Q: What does PBEsol ΔSCF on HSE06 geometries give for an added O atom (bonded to 1 H at 0.96 Å and 1 Si at 1.67 Å with an angle of 114°; 0.1 Å into the amorphous SiO2 from the Si0.75Ge0.25/SiO2 interface at the channel's upper face) at an O vacancy with added H and OH (charge 0; 0.2 Å into the amorphous SiO2 from the Si0.75Ge0.25/SiO2 interface at the channel's upper face) in a stack of HfO2/SiO2 bilayer on (001)-oriented Si0.75Ge0.25 epitaxially strained to the Si lattice (remark: atoms' shifts narrowly missed their lab check; one small model of the interface; the alloy is an ordered stand-in)?
A: The core-level O 1s binding-energy shift (relative to the mean line inside the amorphous SiO2 on the channel's upper face without the defect) is -0.08 eV, the initial-state part of the O 1s shift (relative to the mean line inside the amorphous SiO2 on the channel's upper face without the defect) is 0.47 eV and the final-state (screening) part of the O 1s shift (relative to the mean line inside the amorphous SiO2 on the channel's upper face without the defect) is -0.55 eV.

Q: What does rev-vdW-DF2//r2SCAN+rVV10 give for the etch step *Zn + *SH + HCl(g) → *Zn-Cl + H2S(g) (HCl turning SH into H2S; once the site has reacted with 1 HCl) on clean ZnS(110) in the B3 (zinc-blende) structure (1.22 nm² cell) (remark: not checked against measurements; a barrierless path may exist)?
A: The activation barrier (from the adsorbed state) is 0.77 eV and the transition-state energy (relative to the separated reactants) is 0.17 eV.

Q: What does r2SCAN+rVV10 give for the ligand transfer F* + SiCl4 → Cl* + SiFCl3, which hands Cl to a top In atom (originally bonded to 6 F; already with 2 Cl in place of as many F) on InF3(01-12) (1.17 nm² cell) (remark: the saddle covers only a later part of the step)?
A: The zero-point correction to the activation barrier (from the adsorbed state) is -0.01 eV and the zero-point correction to the transition-state energy (relative to the separated reactants) is 0.02 eV.

Q: What does r2SCAN+rVV10 give for a shorted capacitor of polar (Pca21) HfO2 (001) between Ti-ended TiN(111) electrodes (8 cation planes thick, rock-salt TiN strained to fit the film, abrupt single-domain model, polarization counted from cubic fluorite, with 1/2 O removed and 1/2 N added for each outermost cation at its top interface, polarized toward the top interface) (remark: not checked against measurements; a band edge is near the Fermi level in r2SCAN+rVV10, so carriers may spill into the film)?
A: The out-of-plane polarization in the film's middle as a share of the bulk's is 87 %.

Q: What does finite-field PBEsol give for those unreacted Si-H bonds that were held in place (9 per cell) around the step Cl* + H* → HCl(g) (at two top atoms that face each other across a trough (Ge-Cl and Ge-H)) on Si(110) covered with hydrogen except at the reacting site (1.3 nm² cell) (remark: not checked against measurements; each bond is taken as a local mode)?
A: The summed infrared intensity of their stretches (before the step, field normal to the surface) is 54 km/mol.

Q: What does ωB97M-V/C-PCM//B3LYP-D4 give for aqueous-phase In–O bond scission by HF + H3O⁺ in the In2O3 model cluster In(OH)2(H2O)-OIn(OH)2(H2O) (3 further explicit waters, etchant at 1 mol/L, its parts already together, a path on which the metal first binds the new group) (remark: this method missed its lab check; includes the metal's uptake of water; the metal may hold too few waters; forms with a further bridge, which can be much lower, were left out)?
A: The Gibbs energy of the first transition state relative to the separated reactants (In-F forms, 25 °C) is -137.5 kJ/mol, the Gibbs energy of the second transition state relative to the separated reactants (2 H transfers, 25 °C) is -121.3 kJ/mol, the Gibbs energy of the second intermediate relative to the separated reactants (with the bond whole and a new group other than water on the metal, 25 °C) is -134.0 kJ/mol, the Gibbs energy of the third transition state relative to the separated reactants (In-O breaks, 25 °C) is -129.4 kJ/mol and the Gibbs energy of the product complex relative to the separated reactants (25 °C) is -159.9 kJ/mol.

Task: estimate the ωB97M-V//r2SCAN+rVV10 result for the ligand transfer F* + CH3COCl → Cl* + CH3COF, which hands Cl to a top Al atom (originally bonded to 3 O and 3 F) on fluorinated (0001)-oriented alpha-phase Al2O3, fluorine areal density 15.3×10¹⁴ cm⁻² (1.37 nm² cell) (remark: not checked against measurements; a surface atom is also pulled from its site).
Answer: reaction energy (from the separated reactants to the adsorbed products, before desorption) 1.99 eV

Q: What does DLPNO-CCSD(T)/CBS//B3LYP-D4 plus ωB97M-V/SMD solvation give for the aqueous reaction SiHF2(SiH3) + S(O)2(OH)(OOH) → H2SO4 + SiF2(OH)(SiH3) (undissociated molecules at 1 mol/L in pure water, no explicit solvent) (remark: checked against only a few measurements)?
A: The Gibbs energy of reaction at 25 °C is -486.5 kJ/mol.